Simulation summary

| Formula | Symmetry | Theory | Refractive index at 589 nm at 32° to the c axis | Real part of the refractive index for E ∥ b at 589 nm | Principal refractive index at 589 nm (14° from a) |
|---|---|---|---|---|---|
| Br2 Cl1 Ir1 | C2/m, no. 12 | r2SCAN+rVV10 shifted to the HSE06 gap | 2.26 | 2.46 | 2.54 |